DFT results

crystal & space group & theory & remark & magnetization M [Bohr magnetons per atom] \\
\hline
Li$_{23}$Nb$_{8}$O$_{32}$Tl & Cm & HSE06 & - & 0.00 \\
AlB$_{6}$Nb$_{2}$ & P6/mmm & r2SCAN+rVV10 & - & 0.00 \\
TcZr & Pm$\bar{3}$m & r²SCAN & - & 0.00 \\
TeZn & P4/nmm & r2SCAN+D4 & - & 0.00 \\
CuZn8Ta15N32 & C2 & r²SCAN & - & 0.00 \\
Cd$_{2}$MgTe$_{3}$ & Cc & r2SCAN+rVV10 & - & 0.00 \\
Ba$_{4}$O$_{9}$Ta$_{2}$ & P$\bar{6}$2m & HSE06 & - & 0.00 \\
In24Al7BN32 & P1 & r2SCANh & - & 0.00 \\
Ba$_{4}$Pd & P2/m & r²SCAN & the magnetic order is undecided & 0.07 \\
rock-salt CaPo & - & r²SCAN & - & 0.00 \\
BaGdO$_{3}$ & R$\bar{3}$c & r²SCAN & - & 1.20 \\
O$_{12}$Ru$_{3}$Sr$_{4}$Zr & C2/m & r²SCAN & the magnetic order is undecided & 0.00 \\
Pt4Zn3Ga & I4/mmm & r²SCAN & - & 0.00 \\
CoCu & R$\bar{3}$m & r²SCAN & - & 0.90 \\
BiHgO$_{3}$ & R$\bar{3}$c & r2SCAN+rVV10 & - & 0.00 \\
SrTe$_{2}$Tl$_{2}$ & R$\bar{3}$m & r2SCAN+rVV10 & - & 0.00 \\